{"compound": "bare Co(0001)", "system": "Br atom (in BrSi; bonded to Si) of reacted SiBr4 (split into BrSi (on Co) and 3 × Br (on Co)), coverage 1.19 per nm²", "method": "r2SCAN+rVV10", "remark": "other products may be lower", "bromine–silicon bond length [angstrom]": 2.20, "height z (z = 0 at the top heavy atom of the adsorbate-free surface) [angstrom]": 3.9}